With r²SCAN, we obtain for W substituting for Ta in Ta2O5 in Pbam (1 in 8) an a of 5.630 Å, a b-axis lattice constant of 12.00 Å, a unit-cell edge length c of 3.572 Å, an average of the 5 shortest interatomic distances from the doping site of 1.885 Å and a per-atom volume change ΔV/V0 of -0.213 %.
Calculations on an As atom occupying a Te lattice site (site 2 of 3) in Pt4S2Se3Te3 in P3m1 (1/9 substitution) with PBE+D3(BJ) yield an a of 3.827 Å, a unit-cell edge length c of 19.22 Å, an average of the 3 shortest interatomic distances from the doping site of 2.486 Å and a per-atom volume change ΔV/V0 of -1.030 %.